r²SCAN gives F$_6$HgTc [P4/m] a ΔH$_f$ of -2.07 eV atom⁻¹. r2SCAN+rVV10 predicts that I$_4$S$_9$V$_4$ [P4/nmm] has a ΔH$_f$ of -0.77 eV atom⁻¹. r²SCAN predicts that Ag$_5$O$_9$S$_2$ [I4mm] has a ΔH$_f$ of -0.80 eV atom⁻¹. r²SCAN gives PRh$_3$ [Cmcm] a ΔH$_f$ of -0.54 eV atom⁻¹. r2SCAN+rVV10 predicts that HfLa$_3$Sb$_5$ [P6$_3$/mcm] has a ΔH$_f$ of -1.22 eV atom⁻¹. r²SCAN predicts that Ir2CoSi [Pnma] has a ΔH$_f$ of -0.34 eV atom⁻¹. r²SCAN gives Mo$_3$S$_2$Se$_4$ [Cmcm] a ΔH$_f$ of -0.83 eV atom⁻¹. r²SCAN predicts that B$_2$CdO$_4$ [C2/c] has a ΔH$_f$ of -2.22 eV atom⁻¹. r²SCAN gives Al$_2$Li$_2$NiO$_5$ [Cm] a ΔH$_f$ of -2.55 eV atom⁻¹. r²SCAN gives LaNaSr$_2$Te$_4$ [Pm] a ΔH$_f$ of -1.83 eV atom⁻¹. HSE06 gives K4H2O [R-3m] a ΔH$_f$ of -0.49 eV atom⁻¹. r²SCAN predicts that BaCa3Cu [Cmcm] has a ΔH$_f$ of -0.03 eV atom⁻¹. r2SCAN0 gives Br$_4$Ca$_2$Cl$_3$Cs$_3$ [I4/mmm] a ΔH$_f$ of -2.41 eV atom⁻¹. r²SCAN gives CsRbK2O2 [Pmn21] a ΔH$_f$ of -1.10 eV atom⁻¹. r²SCAN predicts that PdRhSrAs2 [No. 119] has a ΔH$_f$ of -0.80 eV atom⁻¹. r²SCAN gives O$_{12}$TeTl$_6$ [R-3] a ΔH$_f$ of -0.89 eV atom⁻¹. r²SCAN gives Ga$_2$Gd$_3$IrNi$_3$ [C2/m] a ΔH$_f$ of -0.56 eV atom⁻¹. r²SCAN predicts that MoRe$_2$V [Fm-3m] has a ΔH$_f$ of -0.18 eV atom⁻¹. GGA-PBE predicts that Be$_4$N$_4$Ti [P6$_3$mc] has a ΔH$_f$ of -1.10 eV atom⁻¹. r²SCAN predicts that CeThO4 [P4/nmm] has a ΔH$_f$ of -3.95 eV atom⁻¹. r²SCAN gives IrOsO4 [Pmmm] a ΔH$_f$ of -1.01 eV atom⁻¹. r²SCAN predicts that Ni3Pt3GeSi2 [P-62m] has a ΔH$_f$ of -0.54 eV atom⁻¹. r²SCAN predicts that black dioptase (CuO$_3$Si) [R-3] has a ΔH$_f$ of -2.07 eV atom⁻¹. r2SCAN+rVV10 gives Cl$_6$CsHg$_3$ [I4/mmm] a ΔH$_f$ of -1.01 eV atom⁻¹.